Computed values

At the DFT-r2SCAN level, Sc-site Sn in ScIn3S6 in P21/m, No. 11 (1/4 substitution) (remark: doubtful: the result may have an error that comes from the set-up or the analysis) shows a mean distance from the doped site to its 8 nearest neighbours of 2.926 Å.
According to DFT-r2SCAN, Ir-site Y in IrGe4 in P3121, No. 152 (1/6 substitution) has a mean distance from the doped site to its 8 nearest neighbours of 3.104 Å and a change in volume per atom of 4.363 %.
At the DFT-PBEsol level, Re substituting for Sr in tetragonal SrHfO3 in I4/mcm (1 in 6) (remark: doubtful: the cell, or its vacuum, may be too small for this result) shows a mean distance from the doped site to its 8 nearest neighbours of 2.620 Å.
At the DFT-PBEsol level, Al substituting for Sn in In4Sn in C2/m (1 in 6) shows a mean distance from the doped site to its 8 nearest neighbours of 2.900 Å and a change in volume per atom of -1.519 %.
At the DFT-r2SCAN level, La-site Ca in La2AgF8 in C2/m, No. 12 (1/6 substitution) shows a mean distance from the doped site to its 8 nearest neighbours of 2.409 Å and a change in volume per atom of -9.707 %.
According to DFT-r2SCAN, Ca substituting for Pd in PdAl2 in Fm-3m (7.69% Ca) has a mean distance from the doped site to its 8 nearest neighbours of 3.239 Å and a change in volume per atom of 0.789 %.
According to DFT-r2SCAN, Al-site Ga in Y2Co3AlGe4 in P-4m2, No. 115 (1/4 substitution) has a mean distance from the doped site to its 8 nearest neighbours of 2.714 Å.
At the DFT-r2SCAN level, Sc-site Ta in ScZrCoZn in F-43m, No. 216 (1/8 substitution) (remark: doubtful: the cells may be in different spin or electronic states, so their differences needn't come from the stated change) shows a mean distance from the doped site to its 8 nearest neighbours of 2.745 Å.
According to DFT-PBEsol, Fe-site Pd (next to 8 Fe) in gupeiite (triiron silicide) (x_Pd = 16.7%) has a mean distance from the doped site to its 8 nearest neighbours of 2.558 Å and a change in volume per atom of 8.915 %.
At the DFT-PBEsol level, La-site Lu in monoclinic lanthanum niobate (1/4 substitution) shows a mean distance from the doped site to its 8 nearest neighbours of 2.349 Å.